Formula; Case; Functional; Remark; Result
gaseous SnCl2(NHMe2); name: dichloro(dimethylamine)tin; binary-encounter-Bethe (BEB) theory on Hartree-Fock orbitals with an ωB97M-V threshold; not checked against measurements; "total electron ionization cross section at 10 eV 0.255 Å²; total electron ionization cross section at 12 eV 0.892 Å²; total electron ionization cross section at 15 eV 3.12 Å²; total electron ionization cross section at 20 eV 7.20 Å²; total electron ionization cross section at 30 eV 12.9 Å²; total electron ionization cross section at 50 eV 17.2 Å²"
gas-phase reaction GeEt4 → GeEt3 + Et; -; PBE0-D3(BJ); -; "R(Ge-C_LG) in the reactant, LG = leaving group 1.963 Å; cumulative Wiberg-Mayer bond order of the leaving ligand to the remaining fragment 0.89; relaxed force constant of the breaking bond 245 N/m; Bader fragment charge of the leaving ligand before dissociation -0.39 e; D_e (frozen fragment geometries) 357 kJ mol⁻¹"